Task: estimate the r²SCAN result for F segregated at the Σ9 (114)[1$\bar{1}$0] symmetric tilt grain boundary in bcc W (X_W substitutional at the GB, distance to GB plane 1.2 Å, one X atom per 0.85 nm²) (remark: this method missed its lab check).
Answer: segregation energy from substitutional solution in bulk tungsten (negative when the solute is bound) -2.44 eV